Calculated properties

We ran rev-vdW-DF2 on monoclinic ordered NbS₀.₂₅Se₁.₅Te₀.₂₅ in Cm, No. 8 and found that its average DOS within approximately ±0.4 eV of the Fermi level is 0.751 states/eV per atom.

When Co3CuSe4S4 in C2/m is calculated with DFT (PBEsol), the average DOS within approximately ±0.4 eV of the Fermi level is 0.543 states/eV per atom.